Simulation summary

When an O atom (bonded to 2 In and 2 Zn; 3.25 Å from the defect) at an O vacancy holding one H (charge +1; as H on metal; the missing O was bonded to 1 In and 3 Zn; nearest metals Zn at 1.9 Å, Zn at 2.0 Å, In at 2.3 Å, Zn at 2.4 Å and Zn at 3.1 Å) in amorphous In-Zn oxide (In:Zn = 1:3) is calculated with DFT (r2SCAN) (remark: such values missed their lab check; a learned potential made the glass; the sign means little, as η is near 1), the ¹⁷O quadrupolar coupling constant C_Q is 1.44 MHz and the ηQ is 0.93.